Simulation summary

PET-OMat-S (machine-learned potential) gives monoclinic Ni2AgCu3 in Pm (-1.2% (001) biaxial strain) an E_strained − E_unstrained of 3.366 meV/atom and an average in-plane stress (σ_xx + σ_yy)/2 (tensile > 0) of -3.750 GPa.